Simulation summary

We ran DFT-r2SCAN on Au$_3$Sn$_6$BiSb$_2$ [C2/m] (+0.75% uniaxial strain along [001]) and found that its D(E) averaged from about 0.4 eV below to about 0.4 eV above E$_F$ is 0.439 states/eV per atom.
We ran DFT-HSE06 on Ti$_4$CuHg$_3$ [I4/mmm] (remark: doubtful: the cells may be in different spin or electronic states, so their differences needn't come from the stated change) and found that its D(E) averaged from about 0.4 eV below to about 0.4 eV above E$_F$ is 0.482 states/eV per atom and its mixing enthalpy with respect to P4/mmm TiHg and P4/mmm TiCu is -8.463 meV/atom.